Q: What does DFT (r2SCAN) give for intermetallic TmHg (space group Pm3̄m)?
A: The ΔH_f is -0.51 eV/atom.

Task: estimate the r2SCAN+D3(BJ)-ATM+SOC result for a (112̄0)-oriented surface of intermetallic Pt₂AuZn₇ (space group P3m1) (8.5 Å film) (remark: doubtful: it includes the strain energy of another functional's geometry).
Answer: E_surf 1.15 J/m^2

Q: What does DFT-PBEsol give for a neutral Ag vacancy (next to 12 Ag) in Ag7Cu (space group Cmmm) (32-atom cell, Ag-rich)?
A: The E_f is 0.97 eV.

Task: estimate the hybrid DFT (HSE06) result for a neutral bismuth-on-silver antisite defect in Cs₄Ag₂PBi (space group Amm2) (32-atom cell).
Answer: computed largest energy gap near the Fermi level 0.904 eV and computed gap between the highest occupied and lowest unoccupied levels 0.904 eV

Task: estimate the DFT (r2SCAN) result for a (010)-oriented surface of Y₃GeTe₂ (space group C2/m) (19.0 Å film).
Answer: E_surf 1.39 J/m^2

Task: estimate the rVV10 result for a neutral oxygen interstitial defect in PtSTe (space group C2/m) (36-atom cell, from the pure elements).
Answer: E_f -0.93 eV

Q: What does PET-OMat-S (machine-learned potential) give for Al5P3As2 (space group Cm)?
A: The Θ_D (elastic) is 461.2 K.

Task: estimate the DFT-PBEsol result for intermetallic Mg₂Sc₂Ag₃Zn (space group P4̄m2).
Answer: ΔH_f -0.30 eV/atom

Task: estimate the PBEsol+DMFT result for substitutional magnesium on the iron site in Heusler Co₂FeSi (1 in 8).
Answer: largest lasting magnetic moment of any d shell in the paramagnetic regime 2.495 Bohr magnetons and instantaneous d-shell moment (maximum over sites) 2.705 Bohr magnetons

Task: estimate the PBEsol+D3(BJ) result for a (001)-oriented surface of tetragonal KBH₄ (6.5 Å film) (remark: doubtful: it includes the strain energy of another functional's geometry).
Answer: E_surf 0.27 J/m^2

Task: estimate the MACE-MPA-0+D3(BJ) (machine-learned potential) result for Hf2Pt2AlSb (space group I-42d).
Answer: cell volume per atom 20.3 A^3/atom

Q: What does DFT (r2SCAN) give for a (110)-oriented surface of intermetallic Mn₂FeSn (space group F4̄3m) (4.2 Å film)?
A: The E_surf is 0.98 J/m^2.

Task: estimate the DFT-PBEsol result for a (112̄0)-oriented surface of Ga₂Al₂P₃As (space group P3m1) (3.9 Å film).
Answer: electron affinity χ 3.87 eV

Task: estimate the EAM (force field) result for intermetallic TaPt₄ (space group I4/m).
Answer: bulk modulus B_0 214 GPa

Q: What does r2SCAN+rVV10 give for scandium titanium arsenide (Sc₂TiAs₃) (space group I4/mmm) (remark: doubtful: it includes the strain energy of another functional's geometry)?
A: The ΔH_f is -1.38 eV/atom.

Task: estimate the r2SCAN+rVV10 result for intermetallic Co₂ZnAl₃ (space group P4/mmm).
Answer: ΔH_f -0.35 eV/atom